First-principles data

formula; symmetry; case; theory; remark; result
Hf5Ge3; P6_3/mcm; -1.5% biaxial strain in the (0001) plane, other dimensions held; DFT-PBEsol; -; "D(E) averaged from about 0.4 eV below to about 0.4 eV above EF 0.492 states/eV per atom; strain energy 10.92 meV per atom; average in-plane stress (σxx + σyy)/2 (tensile > 0) -6.348 GPa"
Sr2MgO2I2; C2/m; +2% biaxial strain in the (001) plane, other dimensions held; DFT-PBEsol; -; "strain energy 6.247 meV per atom; average in-plane stress (σxx + σyy)/2 (tensile > 0) 2.027 GPa"
YCu4Ga; Cmmm; -; PET-OMat-S (machine-learned potential); without LO-TO splitting; top zone-centre optical mode 262 cm-1
Cs2LiFeCl6; Fm-3m; -; DFT-r2SCAN; "not the ground state; doubtful"; hole conductivity effective mass (directional harmonic mean) 1.206 m₀